Within GGA-PBEsol, monoclinic Ba4Se2BrCl3 in Cm, monoclinic (at the lattice parameters of Sr4Se2BrCl3) is found to have a computed direct band gap of 2.833 eV.
tetragonal SnYZn2N in P4/mmm, tetragonal was studied in LDA (remark: doubtful: it includes the strain energy of another functional's geometry), where its enthalpy of formation equals -0.45 eV per atom.
tetragonal Pt2YCa in P4/mmm, tetragonal was studied in r²SCAN (remark: without LO-TO splitting), where its highest phonon wavenumber at q = 0 (without LO–TO splitting) equals 234 cm-1.
tetragonal Co2YGe2 in I4/mmm, tetragonal was studied in AM05, where its lowest optical-branch frequency at the BZ center (negative for an imaginary mode) equals 139.4 cm-1.
Within LDA, tetragonal YBa3 in P4/mmm, tetragonal is found to have a density of states N(E) averaged over approximately E_F ± 0.2 eV of 1.422 states/eV per atom.
Within PET-OMat-S (machine-learned potential), orthorhombic InTi2 in Cmcm, orthorhombic (ε_biax = -2.25% in the (001) plane) (remark: without LO-TO splitting) is found to have a highest phonon wavenumber at q = 0 (without LO–TO splitting) of 286 cm-1.
hexagonal ordered Mg0.5Zn0.5O in P-6m2, hexagonal (biaxially strained by +3% in the (10-10) plane, cell otherwise fixed) was studied in r²SCAN, where its energy relative to the unstrained structure equals 18.58 meV per atom and its average in-plane stress (tensile positive) equals 8.564 GPa.
Within GGA-PBEsol, orthorhombic Al4P2AsSb in Amm2, orthorhombic (ε_biax = -0.75% in the (001) plane) is found to have an average volume per atom of 22.9 A^3/atom.
Within GGA-PBEsol, Y2Mn2CoCuGe4 in C222 is found to have an enthalpy of formation of -0.53 eV per atom.
Within PET-OMAD-S (machine-learned potential), trigonal Al2SrSi2O8 in P-3, trigonal is found to have a mean phonon thermal conductivity κ_ph at a temperature of 300 K of 5.474 W/m·K, a κ_lat ⊥ c at 300 K of 6.288 W/m·K, a c-axis phonon thermal conductivity κ_ph at T = 300 K of 3.846 W/m·K and an orientation-averaged phonon thermal conductivity at 300 K for isotopically pure material of 5.489 W/m·K.
Within HSE, tetragonal Cd2Cs3Cl7 in I4/mmm, tetragonal is found to have a lowest optical-branch frequency at the BZ center (negative for an imaginary mode) of 27.57 cm-1.
Within HSE, MgHgC4N4S4 in I-4 is found to have a CBM effective mass of 1.76 m0.